First-principles data

monoclinic O2Zr [P21/c, no. 14], C substitutional on O (C_O), charge -2, on the O site with 4 Zr at 2.15 to 2.27 Å, atom: Zr with 6 O at 2.09 to 2.30 Å and 1 C at 2.12 Å, 2.1 Å from the defect / PBEsol ΔSCF on r2SCAN geometries (remark: such values missed their lab check, which had only other elements) / core-level Zr 3d binding-energy shift (relative to the perfect crystal): -1.38 eV
Hf0.5Zr0.5O2 (orthorhombic, (100) orientation) on SiO2 (amorphous), Zr atom (bonded to 6 O at 2.00 to 2.23 Å; 1.2 Å into the orthorhombic Hf0.5Zr0.5O2 from the interface) in a stack / HSE06 ΔSCF (remark: atoms' shifts narrowly missed their lab check; one small model of the interface; the alloy is an ordered stand-in) / core-level Zr 3d binding-energy shift (relative to the mean line inside the orthorhombic Hf0.5Zr0.5O2): -0.25 eV
HfZrO4 [Pc], C on O's site next to interstitial H, polar orthorhombic phase, Hf and Zr in alternate (001) planes, charge +3, on the O site with 2 Zr at 2.04 to 2.16 Å and 1 Hf at 2.13 Å, atom: Zr with 6 O at 2.01 to 2.28 Å, 1 H at 2.42 Å and 1 C at 2.54 Å, 2.3 Å from the defect / r2SCAN ΔSCF (remark: such values missed their lab check, which had only other elements) / core-level Zr 3d binding-energy shift (relative to the perfect crystal): 0.87 eV / initial-state part of the Zr 3d shift (relative to the perfect crystal): 0.93 eV / final-state (screening) part of the Zr 3d shift (relative to the perfect crystal): -0.06 eV
amorphous ZrO2/amorphous Al2O3 heterostructure, Zr atom (bonded to 5 O at 2.04 to 2.48 Å; 2.5 Å from the defect's centre; 2.0 Å into the amorphous ZrO2 from the interface) at an O vacancy (charge 0; 3.1 Å into the amorphous ZrO2 from the interface) in a stack / r2SCAN ΔSCF on HSE06 geometries (remark: atoms' shifts narrowly missed their lab check; one small model of the interface; includes a wider rearrangement of the stack) / core-level Zr 3d binding-energy shift (relative to the same atom without the defect): -1.70 eV